Compound & System & Theory & Remark & Segregation energy from the ninth atomic layer to the third atomic layer (under a dimer row) (negative if favourable) [eV] & Segregation energy from the ninth atomic layer to the fourth atomic layer (between the dimer rows) (negative if favourable) [eV] \\
\hline
clean Si(001)-(2×1) & neutral S atom on Si's site, 2.36 nm² cell & r2SCAN+rVV10 & this method missed its lab check; its electronic state is in doubt; the reference's carrier lies at the surface, so it depends on that one's depth & -1.23 & -0.26 \\